Computed values

According to r2SCAN+rVV10, InMe3 adsorbed on amorphous Al2O3 with 7.2 F per nm² (coverage 0.90 per nm², reacted: split into InC2H6 (on F) and CH3 (on Al), 1 In-C bond opened) (remark: not checked against measurements; one small patch, and a learned potential made the glass; the surface is metastable, as it has a lower form; other products may be lower) has an adsorption energy of the reacted state relative to the gas-phase molecule (negative if exothermic) of -1.89 eV.
At the r2SCAN+rVV10 level, SiMe3(NHSiMe3) adsorbed on bare β-Mo2N(001) (coverage 0.69 per nm², reacted: split into Si2C5H16N (on Mo) and CH3 (on Mo), 1 Si-C bond opened) (remark: this method missed its lab check; the surface is metastable, as it has a lower form; other products may be lower) shows an adsorption energy of the reacted state relative to the gas-phase molecule (negative if exothermic) of -1.95 eV.
According to HSE06-D3//r2SCAN+rVV10, SF4 adsorbed on α-cristobalite SiO2(101) with 2.4 OSiMe3 and 2.4 OH per nm² (coverage 0.61 per nm², reacted: split into CH3SF3 (with CH3 from the surface, unbound) and F (on Si), 1 S-F bond opened) (remark: not checked against measurements; one of several forms of this termination; other products may be lower) has an adsorption energy of the reacted state relative to the gas-phase molecule (negative if exothermic) of -2.42 eV.
According to r2SCAN+rVV10, Cl$_{2}$ adsorbed on Cl-terminated Si(100)-(2×1) with one Cl per dimer atom (coverage 0.85 per nm², reacted: split into 2 × Cl (on Si), 1 Cl-Cl bond opened) (remark: not checked against measurements; other products may be lower) has an adsorption energy of the reacted state relative to the gas-phase molecule (negative if exothermic) of -1.62 eV.
At the r2SCAN+rVV10 level, SiCl4 adsorbed on fluorinated monoclinic ZrO2(001), with 7.5 bridging F per nm² (coverage 0.93 per nm², reacted: split into SiCl3 (on O and Zr) and Cl (on Zr), 1 Si-Cl bond opened) (remark: not checked against measurements; other products may be lower) shows an adsorption energy of the reacted state relative to the gas-phase molecule (negative if exothermic) of -1.58 eV.
At the vdW-DF2 level, SiHMe3 adsorbed on bare Ir(111) (coverage 0.98 per nm², reacted: split into SiC3H9 (on Ir) and H (on Ir), 1 Si-H bond opened) (remark: the same calculation in r2SCAN+rVV10 missed its lab check; other products may be lower) shows an adsorption energy of the reacted state relative to the gas-phase molecule (negative if exothermic) of -0.92 eV.
According to r2SCAN+rVV10, atomic O on beta-Si$_{3}$N$_{4}$(0001) with 6.0 NH$_{2}$/nm² and 6.0 NH/nm² (coverage 0.67 per nm², reacted: NOH2 (with NH2 from the surface, on Si)) (remark: not checked against measurements; other products may be lower) has an adsorption energy of the reacted state relative to the gas-phase molecule (negative if exothermic) of -3.13 eV.
According to HSE06-D3//r2SCAN+rVV10, NF$_{3}$ adsorbed on H-terminated Ge(100)-(2×1) with one H per dimer atom (coverage 0.78 per nm², reacted: split into NF2 (on Ge) and F (on Ge), 1 F-N bond opened) (remark: not checked against measurements; other products may be lower) has an adsorption energy of the reacted state relative to the gas-phase molecule (negative if exothermic) of -1.97 eV.
At the r2SCAN+rVV10 level, SiH$_{3}$(NiPr$_{2}$) on clean Cu(111) (coverage 1.14 per nm², reacted: split into SiC6H16N (on Cu) and H (on Cu), 1 Si-H bond opened) (remark: this method missed its lab check; other products may be lower) shows an adsorption energy of the reacted state relative to the gas-phase molecule (negative if exothermic) of -1.66 eV.
According to vdW-DF2, MeOH adsorbed on bare θ-TaN(0001), ending in Ta (coverage 1.12 per nm², reacted: split into CH3O (on Ta) and H (on Ta), 1 O-H bond opened) (remark: the same calculation in r2SCAN+rVV10 missed its lab check; the surface is metastable, as it has a lower form; other products may be lower) has an adsorption energy of the reacted state relative to the gas-phase molecule (negative if exothermic) of -3.22 eV.
At the rev-vdW-DF2//r2SCAN+rVV10 level, SiH2(NHtBu)2 adsorbed on bare rutile SnO2(110) (coverage 0.58 per nm², reacted: split into SiC8H21N2 (on O) and H (on O), 1 Si-H and 1 N-H bonds opened and 1 N-H bond formed) (remark: not checked against measurements; electrons probably enter the slab's conduction band, so it's sensitive to the cell and method; depends on the slab's thickness; other products may be lower) shows an adsorption energy of the reacted state relative to the gas-phase molecule (negative if exothermic) of -4.69 eV.
According to r2SCAN+rVV10, CF adsorbed on OH-terminated amorphous HfO$_{2}$ (6.7 OH nm⁻²) (coverage 0.84 per nm², reacted: split into CO (with O from the surface, on Hf) and F (on Hf), 1 C-F bond opened) (remark: not checked against measurements; one small patch, and a learned potential made the glass; other products may be lower) has an adsorption energy of the reacted state relative to the gas-phase molecule (negative if exothermic) of -3.25 eV.
At the RPBE level, SiH2 adsorbed on bare Mo(110) (coverage 0.89 per nm², reacted: split into SiH (on Mo) and H (on Mo), 1 Si-H bond opened) (remark: the same calculation in r2SCAN+rVV10 missed its lab check; other products may be lower) shows an adsorption energy of the reacted state relative to the gas-phase molecule (negative if exothermic) of -4.07 eV.
According to r2SCAN+rVV10, Ta(NMe2)5 adsorbed on TiN(111), with a full layer of O in the places of the next N, and H on one O in three (coverage 0.62 per nm², reacted: TaC10H31N5 (with H from the surface, unbound)) (remark: not checked against measurements; an idealized termination; other products may be lower) has an adsorption energy of the reacted state relative to the gas-phase molecule (negative if exothermic) of -1.30 eV.
According to r2SCAN+rVV10, HCOOH on the bare (110) surface of rutile TiO$_{2}$ (coverage 0.87 per nm², reacted: split into CHO2 (on Ti) and H (on O), 1 O-H bond opened) (remark: depends on the slab's thickness; other products may be lower) has an adsorption energy of the reacted state relative to the gas-phase molecule (negative if exothermic) of -2.24 eV.
According to HSE06-D3//r2SCAN+rVV10, clean Si$_{0.5}$Ge$_{0.5}$(100)-p(2×2) with buckled dimers and adsorbed O$_{3}$ (coverage 0.82 per nm², reacted: split into 3 × O (on Si), 2 O-O bonds opened) (remark: the same calculation in r2SCAN+rVV10 missed its lab check; one random arrangement of the alloy; other products may be lower) has an adsorption energy of the reacted state relative to the gas-phase molecule (negative if exothermic) of -12.92 eV.
According to RPBE-D3//r2SCAN+rVV10, SiH3(NMe2) adsorbed on hydroxylated bixbyite In2O3(111), with 3.4 bridging OH per nm² (coverage 0.56 per nm², reacted: split into SiC2H8N (on O) and H (on O), 1 Si-H bond opened) (remark: not checked against measurements; electrons probably enter the slab's conduction band, so it's sensitive to the cell and method; other products may be lower) has an adsorption energy of the reacted state relative to the gas-phase molecule (negative if exothermic) of -1.75 eV.
At the r2SCAN+rVV10 level, O$_{2}$/a-Si$_{2}$N$_{2}$O (surface groups per nm²: 1.7 NH$_{2}$, 3.4 OH, 3.4 NH) (coverage 0.85 per nm², reacted: split into O (on N) and O (on Si), 1 O-O bond opened) (remark: not checked against measurements; one small patch, and a learned potential made the glass; the surface is metastable, as it has a lower form; other products may be lower) shows an adsorption energy of the reacted state relative to the gas-phase molecule (negative if exothermic) of -0.35 eV.
According to rev-vdW-DF2, AlH3(NMe3) adsorbed on Ru(0001), with a quarter layer of O in hcp hollows (2×2) (coverage 0.99 per nm², reacted: split into AlC3H11N (on O and Ru) and H (on Ru), 1 Al-H bond opened) (remark: not checked against measurements; other products may be lower) has an adsorption energy of the reacted state relative to the gas-phase molecule (negative if exothermic) of -3.78 eV.
According to HSE06-D3//r2SCAN+rVV10, NH$_{3}$ on GaAs(110) with every top Ga capped by one OH and every top As capped by one H (coverage 0.74 per nm², reacted: NH4 (with H from the surface, unbound)) (remark: not checked against measurements; the surface is metastable, as it has a lower form; other products may be lower) has an adsorption energy of the reacted state relative to the gas-phase molecule (negative if exothermic) of -1.34 eV.
According to ωB97M-V//r2SCAN+rVV10, H$_{2}$S on the clean SrO-terminated tetragonal SrTiO$_{3}$(001) surface (coverage 0.83 per nm², reacted: split into SH (on Sr) and H (on O), 1 S-H bond opened) (remark: not checked against measurements; the real surface's reconstruction is left out; other products may be lower) has an adsorption energy of the reacted state relative to the gas-phase molecule (negative if exothermic) of -1.98 eV.
According to ωB97M-V//r2SCAN+rVV10, GaEt3 adsorbed on fluorinated wurtzite ZnO(10-10), with 11.9 F per nm² (coverage 0.75 per nm², reacted: split into GaC4H10 (on F and O) and C2H5 (on Zn), 1 Ga-C bond opened) (remark: not checked against measurements; the surface is metastable, as it has a lower form; other products may be lower) has an adsorption energy of the reacted state relative to the gas-phase molecule (negative if exothermic) of -1.78 eV.
According to rev-vdW-DF2, SiH3(NiPr2) adsorbed on bare W(110) (coverage 0.88 per nm², reacted: split into SiC6H16N (on W) and H (on W), 1 C-H bond opened) (remark: the same calculation in r2SCAN+rVV10 missed its lab check; other products may be lower) has an adsorption energy of the reacted state relative to the gas-phase molecule (negative if exothermic) of -3.84 eV.
According to vdW-DF2, H$_{2}$S adsorbed on the clean IrO$_{2}$(110) surface (coverage 0.83 per nm², reacted: split into SH (on Ir) and H (on O), 1 S-H bond opened) (remark: the same calculation in r2SCAN+rVV10 missed its lab check; the thin slab distorts; other products may be lower) has an adsorption energy of the reacted state relative to the gas-phase molecule (negative if exothermic) of -2.38 eV.
According to RPBE-D3//r2SCAN+rVV10, Hacac (enol) on bare MgO(100) (coverage 0.71 per nm², reacted: split into C5H7O2 (on Mg) and H (on O), 1 O-H bond opened) (remark: other products may be lower) has an adsorption energy of the reacted state relative to the gas-phase molecule (negative if exothermic) of -1.30 eV.
At the rev-vdW-DF2//r2SCAN+rVV10 level, SiHMe3 adsorbed on bare β-Ga2O3(010) (coverage 0.73 per nm², reacted: split into SiC3H9 (on O) and H (on Ga), 1 Si-H bond opened) (remark: not checked against measurements; the surface is metastable, as it has a lower form; other products may be lower) shows an adsorption energy of the reacted state relative to the gas-phase molecule (negative if exothermic) of -2.89 eV.
According to vdW-DF2, O$_{2}$ adsorbed on the clean NiAl(110) surface (coverage 1.08 per nm², reacted: split into 2 × O (on Al and Ni), 1 O-O bond opened) (remark: the same calculation in r2SCAN+rVV10 missed its lab check) has an adsorption energy of the reacted state relative to the gas-phase molecule (negative if exothermic) of -6.86 eV.
At the rev-vdW-DF2 level, GeH$_{4}$ on the bare (001) surface of TiSi$_{2}$ in the C54 structure (coverage 0.64 per nm², reacted: split into GeH3 (on Si and Ti) and H (on Si and Ti), 1 Ge-H bond opened) (remark: not checked against measurements; the thin slab distorts; the surface is metastable, as it has a lower form; other products may be lower) shows an adsorption energy of the reacted state relative to the gas-phase molecule (negative if exothermic) of -1.28 eV.
According to rev-vdW-DF2//r2SCAN+rVV10, SiCl4 adsorbed on amorphous Ta2O5 with 4.7 OH per nm² (coverage 0.79 per nm², reacted: split into SiCl3 (on O) and Cl (unbound), 1 Si-Cl bond opened) (remark: not checked against measurements; one small patch, and a learned potential made the glass; the surface is metastable, as it has a lower form; other products may be lower) has an adsorption energy of the reacted state relative to the gas-phase molecule (negative if exothermic) of -1.62 eV.
According to rev-vdW-DF2, HCl on clean Pd(111) (coverage 0.95 per nm², reacted: split into Cl (on Pd) and H (on Pd), 1 Cl-H bond opened) (remark: the same calculation in r2SCAN+rVV10 missed its lab check) has an adsorption energy of the reacted state relative to the gas-phase molecule (negative if exothermic) of -1.46 eV.
At the r2SCAN+rVV10 level, acetic acid adsorbed on bare CoSi2(111), ending in a Si-Co-Si trilayer (coverage 0.91 per nm², reacted: split into C2H3O (on Co and Si) and OH (on Si), 1 C-O bond opened) (remark: not checked against measurements; other products may be lower) shows an adsorption energy of the reacted state relative to the gas-phase molecule (negative if exothermic) of -1.93 eV.
According to r2SCAN+rVV10, hexafluorobutadiene adsorbed on bare Ti(0001) (coverage 0.84 per nm², reacted: split into 5 × F (on Ti) and C4F (on Ti), 5 C-F bonds opened) (remark: this method missed its lab check; the slab's magnetism is unchecked; the slab's magnetism is probably much exaggerated; other products may be lower) has an adsorption energy of the reacted state relative to the gas-phase molecule (negative if exothermic) of -20.07 eV.